At the PBEsol level, the band of the Si-O stretch of OH bonded to Hf and Si (one mode per cell) at the reacting site after the step O-H* + O-Hf(OH)3* → (O)2Hf(OH)2* + H2O (earlier: HfCl4 binds at O-H and loses Cl as HCl, then H2O replaces the grafted group's Cl with OH, releasing HCl (three times)) on a-SiO2 with 4.1 surface OH sites per nm² (slab model with a cell area of 1.5 nm²) (remark: such values missed their lab check in r2SCAN+rVV10; one small patch, and a learned potential made the glass; the product may have lower forms) shows a harmonic frequency ω of 839 cm-1.